Relaxed structures from a DFT study of the etch step (*F)2(*O)(*OH)2AlF → the surface without it + AlF3(g) (AlF3 leaving; once the site has reacted with 3 HF) on bare α-Al2O3(1-102)

They can include metastable forms, forms that only their symmetry keeps from distorting, and reference structures, such as a clean host or a free molecule. Many lattices were held, and may come from another functional. Learned potentials proposed many of the starting structures, and made any amorphous part.

A slab (60 Al, 2 F, 2 H and 90 O atoms), relaxed in r2SCAN+rVV10 with the first 50 atoms held:
154
Lattice="10.7983 0 0 0.6738 11.2722 0 0 0 25" pbc="T T F"
O 1.942 0.214 6
O 6.597 0.615 6
O 8.556 2.468 6
O 2.412 2.869 6
O 4.371 4.723 6
O 9.026 5.123 6
O 10.985 6.977 6
O 4.841 7.378 6
O 6.8 9.231 6
O 0.657 9.632 6
Al 8.32 0.701 6.405
Al 1.066 1.7 6.405
Al 4.136 2.955 6.405
Al 7.68 3.955 6.405
Al 10.75 5.21 6.405
Al 3.495 6.209 6.405
Al 6.565 7.464 6.405
Al 10.109 8.464 6.405
Al 2.38 9.719 6.405
Al 5.924 10.718 6.405
O 10.227 0.906 6.92
O 4.373 1.151 6.92
O 6.042 3.16 6.92
O 10.987 3.405 6.92
O 1.858 5.415 6.92
O 6.802 5.66 6.92
O 8.472 7.669 6.92
O 2.617 7.914 6.92
O 4.287 9.924 6.92
O 9.231 10.169 6.92
Al 2.884 0.315 7.686
Al 6.163 1.457 7.686
Al 9.498 2.569 7.686
Al 1.979 3.712 7.686
Al 5.314 4.824 7.686
Al 8.592 5.966 7.686
Al 1.129 7.078 7.686
Al 4.408 8.221 7.686
Al 7.743 9.333 7.686
Al 11.021 10.475 7.686
O 7.975 1.323 8.135
O 1.775 1.754 8.135
O 3.791 3.577 8.135
O 8.389 4.008 8.135
O 10.404 5.831 8.135
O 4.204 6.263 8.135
O 6.22 8.086 8.135
O 10.818 8.517 8.135
O 2.035 10.34 8.135
O 6.633 10.772 8.135
O 5.488 1.723 9.412
O 10.091 2.155 9.412
O 1.301 3.977 9.41
O 5.911 4.405 9.413
O 7.92 6.239 9.412
O 1.723 6.662 9.41
O 3.728 8.479 9.402
O 8.337 8.923 9.418
O 10.344 10.742 9.417
O 4.148 11.174 9.401
Al 8.599 0.935 9.81
Al 1.099 2.057 9.801
Al 4.413 3.177 9.808
Al 7.723 4.299 9.81
Al 11.026 5.431 9.801
Al 3.532 6.544 9.801
Al 6.843 7.698 9.799
Al 10.146 8.832 9.804
Al 2.656 9.944 9.792
Al 5.951 11.081 9.797
O 7.09 0.104 10.501
O 1.229 0.338 10.48
O 2.91 2.352 10.498
O 7.856 2.597 10.513
O 9.53 4.608 10.498
O 3.656 4.842 10.507
O 5.343 6.852 10.488
O 10.277 7.119 10.495
O 1.154 9.125 10.518
O 6.09 9.368 10.493
Al 3.004 0.661 11.19
Al 6.361 1.757 11.214
Al 9.679 2.907 11.21
Al 2.157 3.999 11.21
Al 5.473 5.136 11.194
Al 8.776 6.283 11.175
Al 1.283 7.402 11.175
Al 4.6 8.509 11.157
Al 7.877 9.685 11.205
Al 11.227 10.797 11.217
O 3.534 9.966 11.524
O 4.816 0.555 11.567
O 9.477 0.974 11.585
O 0.688 2.783 11.583
O 5.28 3.221 11.583
O 7.289 5.06 11.578
O 1.092 5.479 11.575
O 3.089 7.308 11.572
O 7.699 7.754 11.579
O 9.707 9.582 11.601
O 4.78 5.447 12.842
O 9.389 5.903 12.848
O 0.612 7.707 12.843
O 5.196 8.105 12.838
O 2.31 0.834 12.866
O 7.017 1.331 12.87
O 9.016 3.199 12.884
O 2.78 3.555 12.894
O 7.156 10.002 12.875
O 1.055 10.403 12.95
Al 2.955 10.299 13.202
Al 5.211 0.179 13.312
Al 8.803 1.316 13.294
Al 1.355 2.286 13.339
Al 4.585 3.438 13.333
Al 7.924 4.643 13.304
Al 0.392 5.733 13.293
Al 3.691 6.879 13.281
Al 6.991 7.983 13.28
Al 10.313 9.111 13.281
O 0.534 4.067 14.03
O 8.81 8.324 14.05
O 10.601 1.509 14.063
O 4.901 1.821 14.053
O 6.416 3.876 14.053
O 2.197 6.079 14.051
O 7.144 6.329 14.065
O 2.924 8.609 14.096
O 4.582 10.447 14.092
O 9.515 10.818 14.076
Al 6.633 2.104 14.49
Al 7.936 9.95 14.517
Al 2.415 4.29 14.568
Al 5.507 5.497 14.554
Al 9.039 6.513 14.584
Al 1.325 7.756 14.56
Al 4.854 8.731 14.569
Al 11.254 11.011 14.626
Al 9.738 3.27 14.759
O 8.325 2.076 14.976
O 4.148 4.339 14.971
O 8.805 4.768 14.99
O 10.767 6.61 14.976
O 4.613 6.983 14.973
O 6.584 8.844 15.003
O 11.243 9.242 15.01
O 2.089 2.582 15.142
O 6.43 0.188 15.171
H 5.706 0.01 15.784
O 0.696 0.25 16.119
F 10.517 2.901 16.404
Al 1.199 1.959 16.452
H 1.525 10.841 16.782
F 1.791 1.934 17.992

A slab (60 Al, 3 F, 3 H and 90 O atoms), relaxed in r2SCAN+rVV10 with the first 50 atoms held:
156
Lattice="10.7983 0 0 0.6738 11.2722 0 0 0 25" pbc="T T F"
O 1.942 0.214 6
O 6.597 0.615 6
O 8.556 2.468 6
O 2.412 2.869 6
O 4.371 4.723 6
O 9.026 5.123 6
O 10.985 6.977 6
O 4.841 7.378 6
O 6.8 9.231 6
O 0.657 9.632 6
Al 8.32 0.701 6.405
Al 1.066 1.7 6.405
Al 4.136 2.955 6.405
Al 7.68 3.955 6.405
Al 10.75 5.21 6.405
Al 3.495 6.209 6.405
Al 6.565 7.464 6.405
Al 10.109 8.464 6.405
Al 2.38 9.719 6.405
Al 5.924 10.718 6.405
O 10.227 0.906 6.92
O 4.373 1.151 6.92
O 6.042 3.16 6.92
O 10.987 3.405 6.92
O 1.858 5.415 6.92
O 6.802 5.66 6.92
O 8.472 7.669 6.92
O 2.617 7.914 6.92
O 4.287 9.924 6.92
O 9.231 10.169 6.92
Al 2.884 0.315 7.686
Al 6.163 1.457 7.686
Al 9.498 2.569 7.686
Al 1.979 3.712 7.686
Al 5.314 4.824 7.686
Al 8.592 5.966 7.686
Al 1.129 7.078 7.686
Al 4.408 8.221 7.686
Al 7.743 9.333 7.686
Al 11.021 10.475 7.686
O 7.975 1.323 8.135
O 1.775 1.754 8.135
O 3.791 3.577 8.135
O 8.389 4.008 8.135
O 10.404 5.831 8.135
O 4.204 6.263 8.135
O 6.22 8.086 8.135
O 10.818 8.517 8.135
O 2.035 10.34 8.135
O 6.633 10.772 8.135
O 5.497 1.724 9.409
O 10.091 2.158 9.407
O 1.301 3.98 9.406
O 5.914 4.403 9.414
O 7.916 6.239 9.417
O 1.728 6.667 9.407
O 3.73 8.484 9.411
O 8.328 8.922 9.419
O 10.34 10.736 9.412
O 4.148 11.168 9.402
Al 8.609 0.93 9.8
Al 1.098 2.053 9.798
Al 4.414 3.171 9.805
Al 7.723 4.302 9.809
Al 11.028 5.436 9.801
Al 3.542 6.551 9.806
Al 6.83 7.701 9.805
Al 10.139 8.831 9.802
Al 2.654 9.943 9.802
Al 5.952 11.083 9.793
O 7.099 0.109 10.508
O 1.221 0.334 10.466
O 2.909 2.348 10.488
O 7.868 2.601 10.524
O 9.529 4.607 10.507
O 3.664 4.842 10.503
O 5.341 6.854 10.495
O 10.274 7.118 10.492
O 1.149 9.121 10.512
O 6.084 9.374 10.503
Al 2.994 0.639 11.179
Al 6.376 1.756 11.217
Al 9.678 2.912 11.209
Al 2.161 4.004 11.193
Al 5.473 5.137 11.193
Al 8.772 6.288 11.175
Al 1.292 7.406 11.168
Al 4.578 8.535 11.188
Al 7.872 9.684 11.209
Al 11.239 10.776 11.221
O 4.826 0.56 11.54
O 9.497 0.972 11.559
O 0.681 2.788 11.573
O 5.289 3.214 11.583
O 7.289 5.051 11.586
O 1.097 5.485 11.557
O 3.092 7.306 11.58
O 7.69 7.755 11.586
O 9.694 9.577 11.596
O 3.511 9.984 11.579
O 2.324 0.872 12.821
O 4.792 5.431 12.849
O 9.385 5.894 12.843
O 0.618 7.692 12.836
O 5.2 8.092 12.849
O 7.08 1.359 12.89
O 9.009 3.16 12.941
O 2.783 3.571 12.872
O 7.144 10.035 12.881
O 0.996 10.4 12.945
Al 8.869 1.261 13.234
Al 5.152 0.131 13.254
Al 1.377 2.297 13.307
Al 4.565 3.428 13.312
Al 7.918 4.642 13.311
Al 0.405 5.765 13.265
Al 3.693 6.872 13.292
Al 6.992 7.967 13.294
Al 10.326 9.112 13.273
Al 2.895 10.406 13.368
O 4.883 1.778 13.998
O 0.551 4.102 13.964
O 8.797 8.325 14.028
O 10.592 1.533 14.076
O 6.432 3.836 14.08
O 2.208 6.071 14.056
O 7.145 6.308 14.073
O 2.925 8.601 14.144
O 4.613 10.429 14.099
O 9.496 10.849 14.089
Al 6.57 2.062 14.466
Al 7.93 9.96 14.519
Al 2.406 4.27 14.575
Al 5.502 5.472 14.565
Al 9.047 6.512 14.579
Al 1.326 7.741 14.571
Al 4.85 8.716 14.575
Al 9.858 3.353 14.712
Al 11.25 10.946 14.73
O 4.15 4.3 14.961
O 8.814 4.756 14.984
O 10.77 6.584 14.965
O 4.627 6.962 14.981
O 6.587 8.848 15.004
O 11.174 9.179 15
O 8.298 2.105 15.12
O 2.035 2.572 15.087
O 2.24 11.181 15.209
O 6.491 0.229 15.26
H 5.709 0.04 15.797
H 8.531 1.508 15.846
H 2.498 10.567 15.909
Al 1.053 1.611 16.158
F 10.298 0.46 16.34
F 10.574 2.929 16.317
F 1.708 1.314 17.652

A slab (60 Al, 3 F, 3 H and 90 O atoms), relaxed in r2SCAN+rVV10 with the first 50 atoms held:
156
Lattice="10.7983 0 0 0.6738 11.2722 0 0 0 25" pbc="T T F"
O 1.942 0.214 6
O 6.597 0.615 6
O 8.556 2.468 6
O 2.412 2.869 6
O 4.371 4.723 6
O 9.026 5.123 6
O 10.985 6.977 6
O 4.841 7.378 6
O 6.8 9.231 6
O 0.657 9.632 6
Al 8.32 0.701 6.405
Al 1.066 1.7 6.405
Al 4.136 2.955 6.405
Al 7.68 3.955 6.405
Al 10.75 5.21 6.405
Al 3.495 6.209 6.405
Al 6.565 7.464 6.405
Al 10.109 8.464 6.405
Al 2.38 9.719 6.405
Al 5.924 10.718 6.405
O 10.227 0.906 6.92
O 4.373 1.151 6.92
O 6.042 3.16 6.92
O 10.987 3.405 6.92
O 1.858 5.415 6.92
O 6.802 5.66 6.92
O 8.472 7.669 6.92
O 2.617 7.914 6.92
O 4.287 9.924 6.92
O 9.231 10.169 6.92
Al 2.884 0.315 7.686
Al 6.163 1.457 7.686
Al 9.498 2.569 7.686
Al 1.979 3.712 7.686
Al 5.314 4.824 7.686
Al 8.592 5.966 7.686
Al 1.129 7.078 7.686
Al 4.408 8.221 7.686
Al 7.743 9.333 7.686
Al 11.021 10.475 7.686
O 7.975 1.323 8.135
O 1.775 1.754 8.135
O 3.791 3.577 8.135
O 8.389 4.008 8.135
O 10.404 5.831 8.135
O 4.204 6.263 8.135
O 6.22 8.086 8.135
O 10.818 8.517 8.135
O 2.035 10.34 8.135
O 6.633 10.772 8.135
O 5.493 1.723 9.411
O 10.087 2.151 9.415
O 1.3 3.977 9.406
O 5.913 4.402 9.413
O 7.917 6.236 9.413
O 1.727 6.66 9.41
O 3.729 8.488 9.407
O 8.334 8.921 9.415
O 10.342 10.743 9.418
O 4.149 11.174 9.405
Al 8.602 0.927 9.806
Al 1.098 2.048 9.794
Al 4.416 3.174 9.803
Al 7.724 4.299 9.808
Al 11.024 5.433 9.8
Al 3.541 6.557 9.804
Al 6.837 7.699 9.802
Al 10.145 8.831 9.806
Al 2.649 9.948 9.806
Al 5.953 11.079 9.797
O 7.096 0.105 10.504
O 1.219 0.339 10.475
O 2.909 2.352 10.491
O 7.858 2.594 10.521
O 9.528 4.601 10.497
O 3.666 4.845 10.502
O 5.342 6.856 10.49
O 10.278 7.11 10.49
O 1.15 9.121 10.511
O 6.088 9.372 10.497
Al 3.009 0.641 11.187
Al 6.361 1.751 11.209
Al 9.663 2.899 11.207
Al 2.17 4.006 11.18
Al 5.477 5.145 11.187
Al 8.776 6.28 11.173
Al 1.289 7.405 11.17
Al 4.584 8.543 11.178
Al 7.881 9.679 11.203
Al 11.229 10.787 11.237
O 4.828 0.564 11.563
O 9.485 0.978 11.615
O 0.676 2.791 11.564
O 5.287 3.219 11.579
O 7.291 5.049 11.581
O 1.096 5.466 11.569
O 3.093 7.309 11.567
O 7.698 7.745 11.576
O 9.702 9.57 11.585
O 3.513 9.989 11.569
O 2.324 0.889 12.827
O 4.78 5.437 12.845
O 9.396 5.878 12.841
O 0.614 7.688 12.83
O 5.205 8.098 12.839
O 6.991 1.336 12.888
O 9.046 3.181 12.903
O 2.787 3.556 12.881
O 7.172 10 12.869
O 1.012 10.398 12.947
Al 1.325 2.299 13.234
Al 5.242 0.174 13.299
Al 8.794 1.29 13.323
Al 4.605 3.459 13.302
Al 7.931 4.635 13.308
Al 0.397 5.732 13.277
Al 3.704 6.909 13.278
Al 7 7.978 13.282
Al 10.329 9.115 13.268
Al 2.915 10.393 13.345
O 0.605 4.035 14.043
O 2.215 6.086 14.025
O 8.814 8.308 14.03
O 4.862 1.833 14.087
O 6.411 3.869 14.062
O 7.151 6.316 14.059
O 2.94 8.594 14.098
O 4.634 10.453 14.071
O 9.52 10.814 14.061
O 10.7 1.536 14.204
Al 6.626 2.1 14.516
Al 2.419 4.341 14.517
Al 1.336 7.742 14.548
Al 7.954 9.944 14.512
Al 5.511 5.5 14.556
Al 9.054 6.512 14.574
Al 4.859 8.742 14.57
Al 11.263 10.922 14.738
Al 9.744 3.273 14.786
O 8.327 2.084 14.978
O 4.132 4.32 14.97
O 8.815 4.766 14.989
O 10.788 6.561 14.954
O 4.627 6.979 14.975
O 6.599 8.839 14.998
O 11.189 9.16 14.999
H 3.079 2.072 15.13
O 2.186 2.485 15.143
F 2.283 11.103 15.09
O 6.43 0.191 15.163
H 6.383 11.258 15.772
Al 0.932 1.595 16.191
O 10.42 0.347 16.433
F 10.66 3.006 16.351
H 11.247 11.011 17.162
F 1.842 1.388 17.569

A slab (60 Al, 3 F, 3 H and 90 O atoms), relaxed in r2SCAN+rVV10 with the first 50 atoms held:
156
Lattice="10.7983 0 0 0.6738 11.2722 0 0 0 25" pbc="T T F"
O 1.942 0.214 6
O 6.597 0.615 6
O 8.556 2.468 6
O 2.412 2.869 6
O 4.371 4.723 6
O 9.026 5.123 6
O 10.985 6.977 6
O 4.841 7.378 6
O 6.8 9.231 6
O 0.657 9.632 6
Al 8.32 0.701 6.405
Al 1.066 1.7 6.405
Al 4.136 2.955 6.405
Al 7.68 3.955 6.405
Al 10.75 5.21 6.405
Al 3.495 6.209 6.405
Al 6.565 7.464 6.405
Al 10.109 8.464 6.405
Al 2.38 9.719 6.405
Al 5.924 10.718 6.405
O 10.227 0.906 6.92
O 4.373 1.151 6.92
O 6.042 3.16 6.92
O 10.987 3.405 6.92
O 1.858 5.415 6.92
O 6.802 5.66 6.92
O 8.472 7.669 6.92
O 2.617 7.914 6.92
O 4.287 9.924 6.92
O 9.231 10.169 6.92
Al 2.884 0.315 7.686
Al 6.163 1.457 7.686
Al 9.498 2.569 7.686
Al 1.979 3.712 7.686
Al 5.314 4.824 7.686
Al 8.592 5.966 7.686
Al 1.129 7.078 7.686
Al 4.408 8.221 7.686
Al 7.743 9.333 7.686
Al 11.021 10.475 7.686
O 7.975 1.323 8.135
O 1.775 1.754 8.135
O 3.791 3.577 8.135
O 8.389 4.008 8.135
O 10.404 5.831 8.135
O 4.204 6.263 8.135
O 6.22 8.086 8.135
O 10.818 8.517 8.135
O 2.035 10.34 8.135
O 6.633 10.772 8.135
O 5.488 1.722 9.412
O 10.089 2.154 9.409
O 1.303 3.98 9.408
O 5.913 4.406 9.413
O 7.919 6.238 9.415
O 1.723 6.662 9.413
O 3.729 8.481 9.402
O 8.336 8.921 9.42
O 10.342 10.739 9.416
O 4.148 11.176 9.402
Al 8.597 0.928 9.808
Al 1.095 2.055 9.795
Al 4.416 3.178 9.805
Al 7.725 4.302 9.81
Al 11.024 5.434 9.802
Al 3.534 6.549 9.802
Al 6.846 7.699 9.801
Al 10.146 8.831 9.807
Al 2.653 9.944 9.794
Al 5.952 11.079 9.799
O 7.087 0.102 10.505
O 1.226 0.341 10.482
O 2.909 2.354 10.497
O 7.851 2.596 10.509
O 9.53 4.606 10.496
O 3.662 4.845 10.506
O 5.346 6.854 10.488
O 10.277 7.115 10.498
O 1.153 9.125 10.519
O 6.091 9.369 10.496
Al 3.006 0.659 11.189
Al 6.36 1.753 11.213
Al 9.662 2.903 11.201
Al 2.164 4.004 11.195
Al 5.484 5.143 11.19
Al 8.777 6.279 11.186
Al 1.283 7.403 11.18
Al 4.602 8.515 11.162
Al 7.879 9.682 11.215
Al 11.224 10.795 11.228
O 3.528 9.97 11.524
O 4.815 0.561 11.571
O 9.464 0.971 11.577
O 0.678 2.789 11.564
O 5.286 3.222 11.577
O 7.295 5.056 11.587
O 1.094 5.472 11.579
O 3.093 7.308 11.57
O 7.7 7.75 11.587
O 9.708 9.58 11.603
O 4.788 5.438 12.845
O 0.612 7.708 12.843
O 5.2 8.098 12.839
O 2.306 0.848 12.866
O 6.989 1.339 12.885
O 9.023 3.187 12.877
O 2.784 3.544 12.888
O 9.4 5.886 12.855
O 7.159 10.002 12.879
O 1.048 10.41 12.961
Al 2.942 10.302 13.206
Al 5.219 0.18 13.318
Al 8.797 1.326 13.294
Al 1.297 2.283 13.263
Al 4.605 3.465 13.305
Al 7.95 4.617 13.323
Al 0.397 5.725 13.298
Al 3.705 6.893 13.279
Al 6.997 7.974 13.296
Al 10.318 9.121 13.292
O 10.6 1.503 14.026
O 2.208 6.088 14.032
O 4.857 1.841 14.076
O 6.417 3.87 14.067
O 0.606 4.027 14.053
O 7.16 6.314 14.086
O 8.814 8.317 14.058
O 2.928 8.608 14.094
O 4.582 10.447 14.058
O 9.497 10.821 14.077
Al 6.624 2.099 14.518
Al 2.419 4.33 14.531
Al 7.93 9.95 14.525
Al 5.516 5.498 14.566
Al 9.052 6.498 14.598
Al 1.328 7.763 14.56
Al 4.848 8.744 14.581
Al 11.213 11.033 14.683
Al 9.785 3.217 14.845
O 8.324 2.068 14.983
O 4.137 4.33 14.966
O 8.848 4.738 14.993
O 10.786 6.593 14.969
O 4.617 6.981 14.968
O 6.581 8.84 15.002
O 11.242 9.241 15.005
H 3.096 2.07 15.097
O 6.386 0.194 15.156
O 2.207 2.496 15.158
H 5.677 0.032 15.796
O 0.38 0.268 16.286
F 10.724 2.819 16.303
Al 1.45 1.735 16.699
F 2.812 0.669 16.773
H 1.373 10.774 16.779
F 1.544 2.476 18.18

A slab (60 Al, 3 F, 3 H and 90 O atoms), relaxed in r2SCAN+rVV10 with the first 50 atoms held:
156
Lattice="10.7983 0 0 0.6738 11.2722 0 0 0 25" pbc="T T F"
O 1.942 0.214 6
O 6.597 0.615 6
O 8.556 2.468 6
O 2.412 2.869 6
O 4.371 4.723 6
O 9.026 5.123 6
O 10.985 6.977 6
O 4.841 7.378 6
O 6.8 9.231 6
O 0.657 9.632 6
Al 8.32 0.701 6.405
Al 1.066 1.7 6.405
Al 4.136 2.955 6.405
Al 7.68 3.955 6.405
Al 10.75 5.21 6.405
Al 3.495 6.209 6.405
Al 6.565 7.464 6.405
Al 10.109 8.464 6.405
Al 2.38 9.719 6.405
Al 5.924 10.718 6.405
O 10.227 0.906 6.92
O 4.373 1.151 6.92
O 6.042 3.16 6.92
O 10.987 3.405 6.92
O 1.858 5.415 6.92
O 6.802 5.66 6.92
O 8.472 7.669 6.92
O 2.617 7.914 6.92
O 4.287 9.924 6.92
O 9.231 10.169 6.92
Al 2.884 0.315 7.686
Al 6.163 1.457 7.686
Al 9.498 2.569 7.686
Al 1.979 3.712 7.686
Al 5.314 4.824 7.686
Al 8.592 5.966 7.686
Al 1.129 7.078 7.686
Al 4.408 8.221 7.686
Al 7.743 9.333 7.686
Al 11.021 10.475 7.686
O 7.975 1.323 8.135
O 1.775 1.754 8.135
O 3.791 3.577 8.135
O 8.389 4.008 8.135
O 10.404 5.831 8.135
O 4.204 6.263 8.135
O 6.22 8.086 8.135
O 10.818 8.517 8.135
O 2.035 10.34 8.135
O 6.633 10.772 8.135
O 5.487 1.724 9.412
O 10.087 2.155 9.41
O 1.303 3.981 9.409
O 5.912 4.407 9.413
O 7.922 6.239 9.414
O 1.72 6.661 9.415
O 3.728 8.477 9.401
O 8.34 8.922 9.421
O 10.342 10.739 9.417
O 4.15 11.174 9.399
Al 8.597 0.929 9.807
Al 1.096 2.062 9.796
Al 4.411 3.181 9.806
Al 7.724 4.305 9.808
Al 11.028 5.434 9.803
Al 3.529 6.547 9.801
Al 6.847 7.697 9.8
Al 10.151 8.832 9.808
Al 2.651 9.938 9.792
Al 5.955 11.075 9.798
O 7.088 0.102 10.502
O 1.224 0.338 10.47
O 2.908 2.356 10.497
O 7.849 2.599 10.512
O 9.53 4.607 10.497
O 3.66 4.846 10.506
O 5.346 6.854 10.488
O 10.281 7.118 10.501
O 1.154 9.124 10.523
O 6.094 9.365 10.495
Al 3.008 0.656 11.168
Al 6.353 1.758 11.205
Al 9.662 2.904 11.201
Al 2.167 4.011 11.219
Al 5.478 5.142 11.19
Al 8.786 6.281 11.186
Al 1.279 7.402 11.196
Al 4.602 8.506 11.16
Al 7.887 9.681 11.208
Al 11.226 10.798 11.225
O 3.533 9.96 11.517
O 4.816 0.554 11.563
O 9.462 0.972 11.579
O 0.675 2.79 11.561
O 5.275 3.223 11.58
O 7.292 5.062 11.58
O 1.091 5.476 11.593
O 3.09 7.303 11.576
O 7.707 7.751 11.586
O 9.713 9.586 11.61
O 2.306 0.834 12.824
O 4.782 5.444 12.842
O 5.202 8.106 12.839
O 6.976 1.327 12.879
O 9.008 3.192 12.877
O 2.761 3.572 12.914
O 9.411 5.884 12.854
O 0.621 7.722 12.861
O 7.166 10 12.876
O 1.055 10.417 12.964
Al 2.946 10.301 13.191
Al 5.231 0.172 13.302
Al 8.791 1.305 13.294
Al 1.324 2.293 13.254
Al 4.559 3.482 13.309
Al 7.932 4.637 13.305
Al 0.419 5.698 13.329
Al 3.685 6.875 13.289
Al 6.997 7.981 13.287
Al 10.336 9.14 13.306
O 10.586 1.523 14.023
O 6.415 3.871 14.041
O 4.839 1.831 14.072
O 0.587 3.986 14.082
O 2.2 6.08 14.075
O 7.155 6.324 14.069
O 8.822 8.326 14.06
O 2.935 8.609 14.093
O 4.579 10.461 14.084
O 9.524 10.823 14.097
Al 6.61 2.113 14.493
Al 7.946 9.947 14.52
Al 5.515 5.492 14.559
Al 9.051 6.506 14.584
Al 1.328 7.763 14.578
Al 4.849 8.734 14.566
Al 11.279 11.058 14.691
H 3.153 1.853 14.844
Al 9.73 3.235 14.764
Al 2.398 4.337 14.755
O 8.301 2.066 14.969
O 2.266 2.269 14.993
O 4.169 4.312 14.968
O 8.82 4.752 14.982
O 10.774 6.6 14.98
O 4.62 6.978 14.969
O 6.583 8.849 15.002
O 11.271 9.268 15.036
O 6.401 0.19 15.148
H 6.374 11.262 15.781
O 0.708 0.424 16.14
F 10.485 2.847 16.385
Al 1.325 2.242 16.528
F 1.832 4.092 16.46
H 1.567 11.079 16.857
F 1.98 1.837 17.992

A slab (60 Al, 3 F, 3 H and 90 O atoms), relaxed in r2SCAN+rVV10 with the first 50 atoms held:
156
Lattice="10.7983 0 0 0.6738 11.2722 0 0 0 25" pbc="T T F"
O 1.942 0.214 6
O 6.597 0.615 6
O 8.556 2.468 6
O 2.412 2.869 6
O 4.371 4.723 6
O 9.026 5.123 6
O 10.985 6.977 6
O 4.841 7.378 6
O 6.8 9.231 6
O 0.657 9.632 6
Al 8.32 0.701 6.405
Al 1.066 1.7 6.405
Al 4.136 2.955 6.405
Al 7.68 3.955 6.405
Al 10.75 5.21 6.405
Al 3.495 6.209 6.405
Al 6.565 7.464 6.405
Al 10.109 8.464 6.405
Al 2.38 9.719 6.405
Al 5.924 10.718 6.405
O 10.227 0.906 6.92
O 4.373 1.151 6.92
O 6.042 3.16 6.92
O 10.987 3.405 6.92
O 1.858 5.415 6.92
O 6.802 5.66 6.92
O 8.472 7.669 6.92
O 2.617 7.914 6.92
O 4.287 9.924 6.92
O 9.231 10.169 6.92
Al 2.884 0.315 7.686
Al 6.163 1.457 7.686
Al 9.498 2.569 7.686
Al 1.979 3.712 7.686
Al 5.314 4.824 7.686
Al 8.592 5.966 7.686
Al 1.129 7.078 7.686
Al 4.408 8.221 7.686
Al 7.743 9.333 7.686
Al 11.021 10.475 7.686
O 7.975 1.323 8.135
O 1.775 1.754 8.135
O 3.791 3.577 8.135
O 8.389 4.008 8.135
O 10.404 5.831 8.135
O 4.204 6.263 8.135
O 6.22 8.086 8.135
O 10.818 8.517 8.135
O 2.035 10.34 8.135
O 6.633 10.772 8.135
O 5.487 1.725 9.411
O 10.09 2.154 9.413
O 1.305 3.975 9.41
O 5.911 4.404 9.414
O 7.918 6.235 9.411
O 1.729 6.657 9.413
O 3.731 8.49 9.41
O 8.333 8.919 9.412
O 10.34 10.742 9.411
O 4.147 11.174 9.407
Al 8.596 0.929 9.805
Al 1.103 2.057 9.798
Al 4.409 3.177 9.806
Al 7.723 4.301 9.806
Al 11.03 5.428 9.801
Al 3.543 6.557 9.807
Al 6.836 7.695 9.801
Al 10.144 8.823 9.801
Al 2.654 9.952 9.807
Al 5.948 11.08 9.797
O 7.088 0.105 10.5
O 1.223 0.345 10.474
O 2.91 2.353 10.509
O 7.851 2.597 10.515
O 9.53 4.6 10.494
O 3.663 4.846 10.509
O 5.342 6.856 10.49
O 10.281 7.107 10.49
O 1.151 9.118 10.496
O 6.09 9.371 10.498
Al 3 0.642 11.209
Al 6.355 1.755 11.203
Al 9.665 2.896 11.198
Al 2.173 4.004 11.211
Al 5.479 5.145 11.187
Al 8.782 6.275 11.171
Al 1.291 7.407 11.171
Al 4.584 8.548 11.181
Al 7.879 9.678 11.193
Al 11.223 10.788 11.196
O 4.825 0.565 11.568
O 9.466 0.97 11.581
O 0.676 2.795 11.576
O 5.281 3.22 11.583
O 7.294 5.052 11.577
O 1.097 5.465 11.579
O 3.096 7.316 11.571
O 7.703 7.74 11.572
O 9.697 9.568 11.575
O 3.52 9.998 11.585
O 4.791 5.446 12.842
O 9.409 5.867 12.841
O 0.613 7.695 12.828
O 5.216 8.099 12.839
O 2.317 0.899 12.857
O 6.983 1.328 12.884
O 9.024 3.178 12.887
O 2.776 3.583 12.928
O 7.184 9.994 12.869
O 1.025 10.383 12.878
Al 5.264 0.172 13.294
Al 8.794 1.286 13.297
Al 1.311 2.316 13.276
Al 4.593 3.464 13.311
Al 7.94 4.629 13.297
Al 0.411 5.711 13.292
Al 3.711 6.908 13.276
Al 7.016 7.974 13.276
Al 10.317 9.106 13.251
Al 2.939 10.411 13.391
O 6.431 3.863 14.042
O 2.215 6.106 14.016
O 8.819 8.302 14.021
O 10.597 1.512 14.084
O 4.859 1.828 14.094
O 0.602 3.996 14.087
O 7.171 6.311 14.061
O 2.951 8.598 14.121
O 4.664 10.451 14.09
O 9.531 10.821 14.065
Al 6.624 2.103 14.508
Al 5.536 5.498 14.546
Al 1.326 7.761 14.541
Al 7.968 9.938 14.512
Al 11.347 10.98 14.539
Al 2.455 4.419 14.632
Al 9.061 6.497 14.572
Al 4.884 8.731 14.564
Al 9.734 3.22 14.75
H 3.095 1.933 15.041
O 8.315 2.063 14.988
O 4.193 4.32 14.97
O 8.837 4.742 14.985
O 10.791 6.573 14.957
O 4.644 6.975 14.972
O 6.617 8.83 15.004
O 11.183 9.211 14.977
O 2.25 2.431 15.144
O 6.438 0.182 15.164
O 2.223 11.063 15.183
H 6.376 11.233 15.748
H 2.381 10.363 15.823
F 10.561 2.883 16.42
F 1.884 4.516 16.446
Al 1.46 2.85 16.668
F 1.903 2.109 18.056
